DFT results

ZnRuSc4(110) (P4/mmm, #123), t_film = 9.1 Å | r2SCAN+D3(BJ) | vacuum work function 3.7 eV
AuScBa(100) (P4/nmm, #129), t_film = 12.0 Å | HSE12s+SOC | density of electronic states g(E) within roughly 0.2 eV on either side of the Fermi level 0.922 states/eV per atom
double perovskite NiMnIn2O6 | hybrid DFT (HSE06) | calculated VBM–CBM gap 2.9 eV
Te (P3121), (0001) surface, 6.0 Å film | PBEsol+D3(BJ) | E_vac − E_CBM 5.6 eV; vs measured: Te (P3121): electron affinity 4.44 eV (298 K)
InPtMg(110) (F-43m, #216), t_film = 13.4 Å | r2SCAN+SOC | calculated VBM–CBM gap 0.0 eV
InAs(001) (P4_2/mnm, #136), t_film = 8.6 Å | hybrid DFT (HSE06) | ionization potential 5.5 eV; vs measured: InAs (F-43m): ionisation energy 5.3 eV (photoemission threshold)
tetragonal YLiF4(001), t_film = 10.7 Å | r2SCAN+SOC | ionization potential 9.2 eV
BiBaS2F(100) (P4/nmm, #129), t_film = 8.4 Å | r2SCAN+SOC | specific surface energy 0.3 J/m²
Ni7Ta6(10-11) (R-3m, #166), t_film = 12.3 Å | hybrid DFT (HSE06) | calculated VBM–CBM gap 0.0 eV
Ti4CuAl3 (R3m) | PBEsol+DMFT | largest long-lived d-shell local moment in the paramagnetic state 0.219 μ_B | instantaneous d-shell moment (maximum over sites) 1.672 μ_B | quasi-particle mass in units of the bare band mass 1.202
Zr2CoNiSb2 (I-42d) | DFT (PBEsol) | density of electronic states g(E) within roughly 0.4 eV on either side of the Fermi level 0.474 states/eV per atom
Ca5Ir3S6O6 (P-62m) | DFT (r2SCAN) | E_form -1.4 eV atom⁻¹
AgBO2 (C2/m, #12), Si at the B position (Si_B), 1/8 substitution | hybrid DFT (HSE06) (remark: doubtful: a missing or small moment may come from starting with too little spin, or none) | calculated HOMO-LUMO gap 0.000 eV
SrCuLuSe3 (Cmcm, #63) | PET-OMat-S (machine-learned potential) | bulk modulus B 50 GPa
Ca5Ge3H (I4/mcm), neutral H interstitial, 36-atom cell, from the pure elements | DFT (LDA) (remark: doubtful: it includes the strain energy of another functional's geometry) | E_f -0.4 eV
Cu4K8RaRb11Sb8 (R3m, #160) | hybrid DFT (HSE06) | calculated maximum gap around the Fermi energy 1.399 eV | calculated HOMO-LUMO gap 0.000 eV